Computed values

Formula, Space group, Method, Result
ordered Ba2Sb0.5P0.5, C2/c, r²SCAN+rVV10, "electrons per atom (filled shells, P 3p) 5.0; band centre from the valence band top (filled shells, P 3p) -2.19 eV"
BaSc3(BO3)4, R32, DFT-HSE06, theoretical band gap 0.27 eV